DFT results

With PBE, we obtain for TiAlO₃ (R3c, no. 161) a ΔH_f of -2.8 eV atom⁻¹. With PBEsol, we obtain for monoclinic Li2ZrO3 (C2/c) (remark: doubtful: it includes the strain energy of another functional's geometry) a ΔH_f of -2.9 eV atom⁻¹. When Li2ZrO3 (C2/c) is measured, the formation enthalpy is -1757.3 kJ/mol (298 K). Calculations on ZrHfBr₅Cl (Cm, no. 8) with rev-vdW-DF2 yield a ΔH_f of -1.7 eV atom⁻¹. Calculations on Si₂CGe (R3m, no. 160) with SCAN (remark: doubtful: it includes the strain energy of another functional's geometry) yield a ΔH_f of 0.4 eV atom⁻¹. With PBEsol, we obtain for Sn3SiGe4 (P-43m) a ΔH_f of 0.1 eV atom⁻¹. Calculations on an isolated sheet of TiSn₂S₆ (C2/m, no. 12) (1 layer thick) with r2SCAN (remark: doubtful: it includes the strain energy of another functional's geometry) yield a ΔH_f of -0.8 eV atom⁻¹. Calculations on CdMg₃Te₄ (Pm, no. 6) with PET-OMAD-S (machine-learned potential) yield a ΔH_f of -0.7 eV atom⁻¹. Calculations on CaAl₂Ga₂O₇ (P1̄, no. 2) with WC (remark: doubtful: it includes the strain energy of another functional's geometry) yield a ΔH_f of -2.6 eV atom⁻¹.